- rock-salt titanium carbide, (001) slab, 12.9 Å film: GGA-PBEsol surface energy 1.87 J/m2; vs expt.: TiC (Fm-3m): mean surface energy 1.19 J/m² (face)
- Mn1 Zn1 [Pm-3m], (110) slab, 17.0 Å film: LDA (remark: not the ground state) surface energy 2.60 J/m2
- orthorhombic PtSi [Pnma], (100) surface, 14.0 Å film: LDA (remark: doubtful: it includes the strain energy of another functional's geometry) surface energy 1.85 J/m2
- Cd1 Hg1 Se1 Te1 [R3m], (11-20) slab, 6.7 Å film: GGA-PBEsol surface energy 0.25 J/m2
- SrSi2 [P4132], (001) surface, 6.6 Å film: r²SCAN surface energy 0.92 J/m2
- Pb4 Pt1 [P4/nbm], (100) slab, 13.4 Å film: PET-OMat-S (machine-learned potential) surface energy 0.52 J/m2
- Al2PAs [R3m], (11-20) surface, 6.0 Å film: r²SCAN (remark: doubtful: it includes the strain energy of another functional's geometry) surface energy 0.99 J/m2
- Ge3 La1 Rh1 [I4mm], (100) slab, 8.8 Å film: r2SCAN+rVV10 (remark: doubtful: it includes the strain energy of another functional's geometry) surface energy 1.23 J/m2
- Al2 In2 N3 P1 [Cm], (010) slab, 3.5 Å film: MACE-MPA-0+D3(BJ) (machine-learned potential) surface energy 1.20 J/m2
- TaW [Cmmm], (010) surface, 11.6 Å film: SevenNet-0 (machine-learned potential) surface energy 2.59 J/m2
- gallium phosphide, (110) slab, 9.7 Å film: GGA-PBE surface energy 0.75 J/m2; vs expt.: surface energy 1.9 J/m² (zinc-blende, (110) face)
- Fe1 Mn1 Ni1 [P3m1], (11-20) slab, 6.1 Å film: GGA-PBE (remark: doubtful: it includes the strain energy of another functional's geometry) surface energy 2.86 J/m2
- C2 Cr1 Sc1 [P63/mmc], (11-20) slab, 8.1 Å film: MACE-MPA-0 (machine-learned potential) surface energy 2.42 J/m2
- C1 Li1 [Immm], (010) slab, 9.6 Å film: r²SCAN (remark: doubtful: it includes the strain energy of another functional's geometry) surface energy 0.93 J/m2
- Cd2ZnTe3 [P3m1], (11-20) surface, 9.0 Å film: PBE+D3(BJ) (remark: doubtful: it includes the strain energy of another functional's geometry) surface energy 0.36 J/m2
- PdAs2 [Pa-3], (001) surface, 12.0 Å film: MACE-MPA-0 (machine-learned potential) surface energy 0.66 J/m2
- Ta2W2Mo [I4mm], (110) surface, 6.8 Å film: GGA-PBE surface energy 3.02 J/m2
- Cs2AuCuO2 [C2/m], (010) surface, 8.7 Å film: PBEsol+U (remark: doubtful: it includes the strain energy of another functional's geometry) surface energy 0.31 J/m2
- VWN2 [Imm2], (100) surface, 5.6 Å film: r²SCAN surface energy 2.86 J/m2
- ordered W0.5Mo0.5Si2 [C2/m], (100) slab, 11.7 Å film: MACE-MPA-0 (machine-learned potential) surface energy 2.24 J/m2
- BaCu2Ga [R-3m], (11-20) surface, 6.5 Å film: r2SCAN+D3(BJ) (remark: doubtful: it includes the strain energy of another functional's geometry) surface energy 1.03 J/m2
- β-tin nitride, (0001) slab, 6.9 Å film: GGA-PBE surface energy 1.47 J/m2
- ordered Zr0.2Ti0.8N [Immm], (001) slab, 15.2 Å film: MACE-MPA-0 (machine-learned potential) surface energy 2.40 J/m2
- L10 PdNi [P4/mmm], (110) slab, 7.5 Å film: RPBE surface energy 1.47 J/m2